[GGA-PBEsol] zinc-blende GaAs (F-43m), H on As's site, charge -2, H relaxed off the site, like an interstitial beside a vacancy (remark: from a small supercell, whose images affect the defect strongly; rough, as an atom is too loosely held to be harmonic; rough, as it relaxed to another structure than r2SCAN's; that move may be an artifact of one k-point; rough, as its distortion may be an artifact of one k-point): stretching force constant between H and Ga (the nearest Ga among the neighbors of H and of its starting site) = 8.8 eV/Å², stretching force constant between H and Ga (the 2nd nearest Ga among the neighbors of H and of its starting site) = -0.2 eV/Å², stretching force constant between H and Ga (the 3rd nearest Ga among the neighbors of H and of its starting site) = 0.2 eV/Å², stretching force constant between H and Ga (the 4th nearest Ga among the neighbors of H and of its starting site) = -0.1 eV/Å², stretching force constant between H and As (the nearest As among the neighbors of H and of its starting site) = 0.6 eV/Å²